Computed values

At the r2SCAN+rVV10 level, the reaction SiH3* → SiH2* + H* (further dissociation; following SiH4 → SiH3* + H*; the grafted Si is bonded to three W of the surface) on adsorbate-free W(110) (1.13 nm² cell) shows a ΔZPE‡ of -0.05 eV and a ΔE_ZPE of the reaction of -0.01 eV. At the rev-vdW-DF2 level, the band of the rock of CH3 bonded to N (the 3rd highest in wavenumber of 3 such; 2 modes per cell) at the reacting site after the step O-H* + SiMe2(NMe2)2 → O-SiMe2(NMe2)* + HNMe2 on hydroxylated α-Al2O3(0001), with 15.3 bridging OH per nm² (1.4 nm² cell) (remark: not checked against measurements; the product may have lower forms) shows an IIR per cell (E ⊥ surface) of 0.0 km/mol. At the HSE06 on r2SCAN geometries level, an O atom (bonded to 3 Ga; 2.85 Å from the defect) at an O vacancy holding two H (charge 0; as two H on metals; the missing O was bonded to 3 Ga; nearest metals Ga at 1.9 Å, Ga at 2.0 Å, Ga at 2.4 Å, Ga at 3.3 Å and Ga at 3.4 Å) in amorphous GaZnO_x (Ga/Zn = 2/1) (remark: such values missed their lab check; a learned potential made the glass) shows a ¹⁷O quadrupole coupling C_Q (eQV_zz/h) of 6.21 MHz. At the optB88-vdW//r2SCAN+rVV10 level, the reaction [C2H3O2]* + MoO2Cl2 → Cl* + [C2H3O2]MoO2Cl at a full inhibitor layer of acetic acid (bound by AcOH + NH2* → C2H3O2* + NH3; 4.3 per nm²) on amorphous Si3N4 with 4.3 NH2 and 4.3 NH per nm² (1.16 nm² cell) (remark: not checked against measurements; from a constrained structure, not a true saddle; its edge-sharing tetrahedra may be unusually reactive; one patch of a glass that a learned potential made; the slab has a lower form) shows a transition-state energy relative to the separated reactants of 0.90 eV and an activation energy from the adsorbed state of 1.94 eV.